| formula | system | theory | remark | result |
|---|---|---|---|---|
| dehydrated amorphous SiO2 with strained, exposed Si sites and 1.4 free OH/nm² | C atom (bonded to 2 H, C and S) of intact adsorbed EtSH, surface coverage 0.69 nm⁻² | r2SCAN ΔSCF on r2SCAN+rVV10 geometries | its lab check passed, but had no case like this; one small patch, and a learned potential made the glass; the surface is metastable, as it has a lower form; at best metastable, as a reacted form is lower | core-level C 1s binding energy (from the vacuum level of the adsorbate-free surface, calibrated to one measured line) 292.34 eV |
| clean Ru(0001) | C atom (bonded to 3 H and C) of intact adsorbed acetic acid, surface coverage 0.99 nm⁻² | PBEsol ΔSCF on r2SCAN+rVV10 geometries | the hole is probably overscreened in this small cell; a charge-transfer final state, so the main line may lie higher | core-level C 1s binding energy (from the Fermi level, calibrated to one measured line) 285.75 eV |
| HfO2(-111) (monoclinic, hydroxylated, 2.3 terminal OH nm⁻² + 2.3 bridging OH nm⁻²) | C atom (bonded to 2 H, C and Ru; one of 2 alike) of intact adsorbed tricarbonyl(2,3-dimethylbutadiene)ruthenium, surface coverage 0.76 nm⁻² | PBEsol ΔSCF on r2SCAN+rVV10 geometries | its lab check passed, but had no case like this | core-level C 1s binding energy (from the vacuum level of the adsorbate-free surface, calibrated to one measured line) 289.87 eV |
| bare Mo(110) | C atom (in C2H6Al; bonded to 3 H and Al, and to Mo of the surface) of reacted AlMe2Cl (split into C2H6Al (on Mo) and Cl (on Mo)), coverage 0.89 per nm² | PBEsol ΔSCF on r2SCAN+rVV10 geometries | its lab check passed, but had no case like this; other products may be lower | core-level C 1s binding energy (from the Fermi level, calibrated to one measured line) 283.48 eV |